DFT results

[revPBE] Mn₂CoIrSi₂ (Pmc2₁) (remark: doubtful: it includes the strain energy of another functional's geometry): enthalpy of formation = -0.4 eV per atom
[vdW-DF-cx] Heusler NbRu₂Al, (110)-oriented surface, d_slab = 4.3 Å: density of states N(E) averaged over approximately E_F ± 0.2 eV = 0.797 states/eV per atom
[rVV10] MgCdO2 (P4/mmm): modulus of rigidity (Hill average) = 65.84 GPa, Hill-averaged Young's modulus = 170.4 GPa, excess enthalpy over a mechanical mixture of Fm3̄m CdO and Fm3̄m MgO = 156.7 meV atom⁻¹, ν_VRH = 0.294, longitudinal sound speed in the polycrystalline material = 6.247 km/s, polycrystalline shear wave velocity = 3.373 km/s
[PBE] Cs₂SrV₄O₁₂ (P4/mmm), neutral Cs vacancy, 38-atom supercell: computed largest spacing between adjacent energy levels near the Fermi level = 2.637 eV, computed energy separation between the highest filled and lowest empty states = 0.000 eV
[PBE] rutile magnesium fluoride (P4₂/mnm): enthalpy of formation = -3.5 eV per atom; vs lab value: formation enthalpy -1113 kJ/mol (298 K)
[PBEsol] β-Ga2O3 (C2/m), (100) surface, 17.9 Å film: specific surface energy = 0.6 J m-2
[PBEsol] ordered Mg₀.₃₇₅Zn₀.₆₂₅Te (Pmm2): lattice parameter along the a axis = 4.371 angstrom, unit-cell parameter b = 17.53 angstrom, lattice constant c = 6.239 angstrom
[WC] ordered Mg₀.₇₅Zn₀.₂₅Se (P4̄3m): volume = 25 Å³/atom
[vdW-DF-C09] barium zincate (BaZnO₂) (P3₁21), (101̄0)-oriented surface, d_slab = 17.0 Å: EA = 1.6 eV
[LDA] alpha-SnO (P4/nmm), sheet, 1 layer: EA = 2.5 eV; vs lab value: SnO (P4/nmm): electron affinity 3.8 eV (printed film about 4 nm thick, UPS)
[AM05] D019 Ti₃Sn (P6₃/mmc), (0001)-oriented surface, d_slab = 7.1 Å (remark: doubtful: it includes the strain energy of another functional's geometry): specific surface energy = 1.9 J m-2
[PBEsol] NaSbTe2 (P3m1), (11-20) surface, 15.6 Å film (remark: doubtful: the cells may differ in a second way, such as a distortion that only some of them made, so their differences needn't come from the stated change): valence band maximum below the vacuum level = 5.1 eV
[PBEsol] Fe2Ni3 (R-3m) (remark: doubtful: it includes the strain energy of another functional's geometry): enthalpy of formation = 0.0 eV per atom
[PBE] TiNbRu₂ (Fm3̄m), (110)-oriented surface, d_slab = 6.6 Å: specific surface energy = 2.2 J m-2
[r²SCAN+rVV10] 2H-tungsten disulfide (P6₃/mmc), two-dimensional structure, number of layers: 5: mean nearest-neighbor separation = 2.408 angstrom, thickness t measured between outermost atomic centres = 28.10 angstrom, mean layer spacing = 6.242 angstrom
[MACE-MPA-0 (machine-learned potential)] HfV₂TiO₈ (Pmmm): volume = 11 Å³/atom
[r2SCAN] CoNiSi₂ (Pmn2₁), (010)-oriented surface, d_slab = 5.1 Å (remark: doubtful: it includes the strain energy of another functional's geometry): specific surface energy = 2.8 J m-2
[LDA] epsilon-indium monoselenide (P6̄m2), two-dimensional structure, 1-layer slab: valence band maximum below the vacuum level = 6.1 eV
[PBE] Ir, (001) film, about 10 Å thick, with Pt for the outermost Ir: density of states N(E) averaged over approximately E_F ± 0.2 eV = 1.166 states/eV per atom
[r2SCAN] ordered In₀.₈₇₅Al₀.₁₂₅N (P4̄2m), Hg on the In site (site 3 of 4), 7.14% Hg substitution (remark: doubtful): total spin magnetic moment of the cell = 0.333 μB, largest local spin magnetic moment μ_spin = 0.065 μB
[LDA] ordered Ge₀.₇₅Si₀.₂₅O₂ (P2/m), N on the O site (site 3 of 4), 12.5% N substitution: total spin magnetic moment of the cell = 1 μB, largest local spin magnetic moment μ_spin = 0.869 μB
[HSE06] ordered Hg₀.₅Zn₀.₅Se (P6₃mc), (101̄0)-oriented surface, d_slab = 7.2 Å: valence band maximum below the vacuum level = 5.8 eV
[PBE] Ru₅Pt (P6̄m2), neutral Ru vacancy (site 3 of 3), (0001)-oriented, in-plane biaxial strain of +1.5%, supercell size 24 atoms: mean outward NN displacement Δr around the defect = -0.032 angstrom, maximum change in position of a host atom = 0.067 angstrom
[PBE] AgHf₂Sb₃ (P4̄m2), Nb on the Hf site, site fraction 1/8: density of states N(E) averaged over approximately E_F ± 0.4 eV = 0.495 states/eV per atom